Simulation summary

[r2SCAN meta-GGA] Sr₂Ca₃N₆ (space group C2/m, No. 12), non-spin-polarized: formation enthalpy = -0.71 eV atom⁻¹
[r2SCAN meta-GGA] In₂IrO₆ (space group P4₂/mnm, No. 136): formation enthalpy = -1.28 eV atom⁻¹
[r2SCAN+U] CsFe₂F₇ (space group Amm2, No. 38): formation enthalpy = -2.76 eV atom⁻¹
[r2SCAN meta-GGA] NaAgLuF₅ (space group Pmc2₁, No. 26): formation enthalpy = -3.19 eV atom⁻¹
[r2SCAN meta-GGA] Mn₂Sb₂O₇ (manganese pyroantimonate) (space group Fd3̄m, No. 227): formation enthalpy = -1.68 eV atom⁻¹
[r2SCANh] Hf₂SnO₆ (space group P2₁/c, No. 14): formation enthalpy = -3.13 eV atom⁻¹
[DFT (PBE)] Ti3W5Cu6 (space group P4mm): formation enthalpy = -0.07 eV atom⁻¹
[r2SCAN meta-GGA] MnPtGe (space group Pnma): formation enthalpy = -0.48 eV atom⁻¹
[r2SCAN+rVV10] Bi₂GaTe₃Cl₃ (space group R3̄, No. 148): formation enthalpy = -0.71 eV atom⁻¹
[r2SCAN meta-GGA] LuCuGaO₄ (space group R3m, No. 160): formation enthalpy = -2.27 eV atom⁻¹
[HSE06 hybrid DFT] MnPdF₄ (space group Cmmm, No. 65): formation enthalpy = -2.16 eV atom⁻¹
[r2SCAN+U] Rb₂MoBr₄ (space group P4/mmm, No. 123): formation enthalpy = -1.45 eV atom⁻¹
[r2SCAN meta-GGA] Na₂EuSiO₄ (space group I4̄2m, No. 121): formation enthalpy = -2.63 eV atom⁻¹
[DFT (PBE)] LaBi(BO3)2 (space group Pc): formation enthalpy = -2.44 eV atom⁻¹
[r2SCAN meta-GGA] Cs₂CoCl₄ (cesium tetrachlorocobaltate) (space group Pnma, No. 62): formation enthalpy = -1.81 eV atom⁻¹
[DFT (PBE)] Cr₃VO₆ (space group R3, No. 146): formation enthalpy = -2.03 eV atom⁻¹
[r2SCAN meta-GGA] FeCrSe2 (space group P-3m1): formation enthalpy = -0.49 eV atom⁻¹
[r2SCAN+rVV10] NaLiIn₂Po₄ (space group I4̄, No. 82): formation enthalpy = -0.51 eV atom⁻¹
[r2SCAN meta-GGA] VMo₂N₃ (space group P6̄m2, No. 187): formation enthalpy = -0.76 eV atom⁻¹
[r2SCAN meta-GGA] YReSi (space group Pnma): formation enthalpy = -0.55 eV atom⁻¹
[r2SCAN meta-GGA] ScRh₂Al₃ (space group P6/mmm, No. 191): formation enthalpy = -0.89 eV atom⁻¹
[DFT (PBE)] zircon-type holmium chromate: formation enthalpy = -2.65 eV atom⁻¹
[DFT (PBE)] RhUTe (space group I4/mmm, No. 139): formation enthalpy = -0.46 eV atom⁻¹
[r2SCAN+U+rVV10] Na₂Fe₃O₆ (space group P1̄, No. 2): formation enthalpy = -1.65 eV atom⁻¹